We ran scalar-relativistic Hartree-Fock on the isolated neutral Co–Re diatomic system (lowest-energy state found, with respect to the isolated atoms) (remark: not checked against measurements; lacks spin-orbit coupling, which matters here) and found that its interatomic potential at 1.6 Å is 13.65 eV, its interatomic potential at 1.8 Å is 7.660 eV and its interatomic potential at 2 Å is 4.107 eV.
When the isolated neutral Ne–Sb diatomic system (lowest-energy state found, with respect to the isolated atoms) is calculated with scalar-relativistic Hartree-Fock (remark: not checked against measurements), the interatomic potential at 1.8 Å is 4.779 eV, the interatomic potential at 2 Å is 2.916 eV, the interatomic potential at 2.2 Å is 1.717 eV, the interatomic potential at 2.4 Å is 1.003 eV, the interatomic potential at 2.6 Å is 0.581 eV and the interatomic potential at 2.8 Å is 0.333 eV.
We ran scalar-relativistic LDA on the isolated neutral Ca–Kr diatomic system (lowest-energy state found, with respect to the isolated atoms) (remark: not checked against measurements) and found that its interatomic potential at 1.2 Å is 65.39 eV, its interatomic potential at 1.3 Å is 46.03 eV, its interatomic potential at 1.4 Å is 32.46 eV, its interatomic potential at 1.5 Å is 22.96 eV, its interatomic potential at 1.6 Å is 16.20 eV and its interatomic potential at 1.8 Å is 7.943 eV.
When an isolated pair of neutral Se and La atoms (lowest electronic state found, relative to the separate atoms) is calculated with scalar-relativistic Hartree-Fock (remark: not checked against measurements), the interatomic potential at 2.2 Å is -1.712 eV.
We ran scalar-relativistic MP2 on an isolated pair of neutral Ta and Tl atoms (lowest electronic state found, relative to the separate atoms) (remark: not checked against measurements; lacks spin-orbit coupling, which matters here) and found that its interatomic potential at 2 Å is 3.436 eV, its interatomic potential at 2.2 Å is 0.365 eV, its interatomic potential at 2.4 Å is -0.764 eV and its interatomic potential at 2.6 Å is -1.180 eV.
We ran scalar-relativistic Hartree-Fock on the isolated neutral He–Rh diatomic system (lowest-energy state found, with respect to the isolated atoms) (remark: not checked against measurements) and found that its interatomic potential at 1.3 Å is 4.605 eV, its interatomic potential at 1.4 Å is 3.151 eV, its interatomic potential at 1.5 Å is 2.121 eV, its interatomic potential at 1.6 Å is 1.474 eV, its interatomic potential at 1.8 Å is 0.797 eV and its interatomic potential at 2 Å is 0.492 eV.
When the isolated neutral Si–Kr diatomic system (lowest-energy state found, with respect to the isolated atoms) is calculated with scalar-relativistic ωB97M-V (remark: not checked against measurements), the interatomic potential at 1.8 Å is 4.939 eV, the interatomic potential at 2 Å is 2.285 eV, the interatomic potential at 2.2 Å is 1.024 eV, the interatomic potential at 2.4 Å is 0.415 eV, the interatomic potential at 2.6 Å is 0.125 eV and the interatomic potential at 2.8 Å is -0.004 eV.
When the isolated neutral Cl–Hg diatomic system (lowest-energy state found, with respect to the isolated atoms) is calculated with scalar-relativistic r²SCAN (remark: not checked against measurements), the interatomic potential at 0.7 Å is 644.3 eV, the interatomic potential at 0.8 Å is 387.5 eV, the interatomic potential at 0.9 Å is 237.5 eV, the interatomic potential at 1 Å is 149.5 eV, the interatomic potential at 1.1 Å is 96.31 eV and the interatomic potential at 1.2 Å is 62.84 eV.